Calculated properties

| crystal | space group | theory | result |
|---|---|---|---|
| collapsed tetragonal Fe2CaAs2 | - | PBEsol | lowest zone-center optical phonon frequency 158 cm-1; highest zone-centre vibrational wavenumber excluding the longitudinal-optical (LO) shift 334 cm-1; vibrational frequency of calcium moving in phase with its own copies 163 cm-1 |
| Ta4ErC5 | R-3m | isotropic Eliashberg theory in r²SCAN | isotropic Eliashberg Tc 9.5 K |
| Y2C3N6 | C2/m | r²SCAN+D4 | ΔHf -0.97 eV per atom |
| RuNiLu2 | Fm-3m | PBEsol | net spin moment 0.00 Bohr magnetons per atom |